Formula	Space group	System	Theory	Result	expt.
Sn₂Ge	P4₂/ncm, tetragonal	-	r²SCAN	mass density 5.38 g/cm^3; E_hull (compound itself excluded from the hull) 42 meV/atom; cohesive energy of the solid 3.42 eV per atom	-
Ba3LaTiV3O12	R-3m	-	r²SCAN	mass density 6.39 g/cm^3; E_hull (compound itself excluded from the hull) 27 meV/atom; cohesive energy of the solid 6.31 eV per atom; density of states at the Fermi level 0.13 per eV per atom	-
WMn2AlC	P4/mmm	-	r²SCAN	mass density 8.54 g/cm^3; cohesive energy of the solid 5.23 eV per atom; density of states at the Fermi level 0.342 per eV per atom	-
Cu5GaO4	P-3m1	no spin	r²SCAN	mass density 6.39 g/cm^3; cohesive energy of the solid 4.20 eV per atom	-
CrMnAsF	Pmmn	-	r2SCAN+rVV10	mass density 5.19 g/cm^3; E_hull (compound itself excluded from the hull) 185 meV/atom; cohesive energy of the solid 3.92 eV per atom; density of states at the Fermi level 0.31 per eV per atom	-
Rh₂O₃(II)	-	no spin	r2SCAN+rVV10	mass density 8.38 g/cm^3; cohesive energy of the solid 4.98 eV per atom	Rh2O3 (high-pressure orthorhombic, Pbcn): density = 8.35 g/cm³ (X-ray density)
Sr₂YMnO₅	P4/nmm, tetragonal	-	r2SCAN+U	mass density 5.24 g/cm^3; E_hull (compound itself excluded from the hull) 55 meV/atom	-
ZrCo₃Ge₃	Pnma, orthorhombic	-	r²SCAN	mass density 8.25 g/cm^3; E_hull (compound itself excluded from the hull) 57 meV/atom; cohesive energy of the solid 4.81 eV per atom; density of states at the Fermi level 0.10 per eV per atom	-
La₂CuMnAsO₂Te	P4/nmm, tetragonal	-	r²SCAN	mass density 6.59 g/cm^3; cohesive energy of the solid 5.37 eV per atom	-
AgCuFe2Se4	I-4	-	r²SCAN	mass density 5.53 g/cm^3; E_hull (compound itself excluded from the hull) 26 meV/atom; cohesive energy of the solid 3.61 eV per atom	-
SiTe3	I4/mcm	-	r2SCAN+rVV10	mass density 4.83 g/cm^3; E_hull (compound itself excluded from the hull) 278 meV/atom; cohesive energy of the solid 2.87 eV per atom; density of states at the Fermi level 0.49 per eV per atom	-
TiPdAuIn	F4̄3m, cubic	-	r²SCAN	mass density 11.26 g/cm^3; E_hull (compound itself excluded from the hull) 63 meV/atom; cohesive energy of the solid 4.14 eV per atom; density of states at the Fermi level 0.56 per eV per atom	-
Al₂MoO₆	P3̄1m, trigonal	-	r²SCAN	mass density 4.89 g/cm^3; E_hull (compound itself excluded from the hull) 83 meV/atom; cohesive energy of the solid 6.01 eV per atom	-
LaBiCdO₂F₄	I4mm, tetragonal	-	r2SCAN+rVV10	mass density 6.78 g/cm^3; cohesive energy of the solid 4.64 eV per atom	-
Ti₅Ni₈Al₃	Pm3̄m, cubic	-	r²SCAN	mass density 6.41 g/cm^3; E_hull (compound itself excluded from the hull) 42 meV/atom; cohesive energy of the solid 5.00 eV per atom; density of states at the Fermi level 0.82 per eV per atom	-
ZnAuF3	Pmn21	-	r²SCAN	mass density 7.91 g/cm^3; E_hull (compound itself excluded from the hull) 64 meV/atom; cohesive energy of the solid 3.32 eV per atom	-